DFT results

Formula & Space group & Functional & Bulk modulus B [GPa] \\
\hline
tetragonal TiHf2Si2 & P4/mbm & r²SCAN & 151 \\
trigonal aluminum orthovanadate (AlVO4) & P3121 & r²SCAN+U & 13 \\
hexagonal AlGa6Zn3Ge3N13 & P63 & r²SCAN & 188 \\
tetragonal Re2W3Ta2Sc2 & I4/mmm & r²SCAN+rVV10 & 170 \\
rhombohedral Sn2TlCd2Ni6 & R-3m & r²SCAN & 80 \\
monoclinic Sc6SiS5 & C2/m & r²SCAN & 98 \\
triclinic Mo7Ta16CrO48 & P-1 & r²SCAN+U & 180 \\
orthorhombic Co2Ge3TaO12 & Cmm2 & r²SCAN+U & 234 \\
tetragonal HfCu4Te4 & I-42m & r²SCAN+rVV10 & 60 \\
rhombohedral ordered Hg0.2Cd0.8S & R3m & r²SCAN+rVV10 & 63 \\
orthorhombic Pb2YGe & Cmcm & DFT-LDA & 62 \\
cubic Zn2CoTa & F-43m & r²SCAN & 168 \\
Cs3Mg2Cl7 & I4/mmm & r²SCAN & 25 \\
orthorhombic K2WO3F4 & Cmc21 & r²SCAN+rVV10 & 20 \\
Y4GaTe3 & P2/c & r²SCAN & 59 \\
Si2ON2 & Cmc21 & GGA-PBEsol & 125 \\
hexagonal MgCaSbBr & P63mc & r²SCAN+rVV10 & 37 \\
GdSn22TaO48 & Cmm2 & r²SCAN & 204 \\
triclinic Nb5Sc2C5 & P-1 & r²SCAN & 197 \\
trigonal CoAs2O6 & P-31m & r²SCAN+U & 169 \\
cubic InHg2Ca & Fm-3m & r²SCAN+rVV10 & 50 \\
tetragonal Sc7As3Se & P4/nmm & r²SCAN & 87 \\
tetragonal ReNa2O4 & I4/mmm & r²SCAN & 108 \\
FePt5I12 & I-4m2 & r²SCAN+rVV10 & 16 \\